{"formula": "ZrMgCu2Se4", "sg": "I-42m, No. 121", "xc": "DFT-HSE06", "computed minimum direct band gap [eV]": 2.12, "computed electronic band gap Eg with SOC included [eV]": 2.09}
{"formula": "Pb2La2O7", "sg": "Fd-3m", "xc": "DFT-HSE06", "computed minimum direct band gap [eV]": 2.14, "computed electronic band gap Eg with SOC included [eV]": 2.10}